formula & space group & method & ΔH_mix relative to RbScF2Cl2 (P4/mmm) and RbScF2Br2 (P4/mmm) [meV atom⁻¹] \\
\hline
Rb2Sc2F4BrCl3 & I4mm & BEEF-vdW & 1.700 \\